First-principles data

crystal  space group  functional  result  expt.
RbInS2  I-4m2  r2SCAN  directional harmonic mean hole mass ⟨1/m_h*⟩⁻¹ 1.304 m0  -
Li2O  P42/mnm  HSE12s  computed VBM–CBM gap 5.49 eV  Li2O (Fm-3m): band gap 8.0 eV (single crystal)